Calculated properties

Task: estimate the PBEsol result for CoLaSrH6 (F-43m).
Answer: lattice constant a 7.270 Å